Calculated properties

r2SCAN+rVV10 gives In2ZrNb2S6 in No. 155 a band center ε_3p − E_F of occupied S states of -3.61 eV.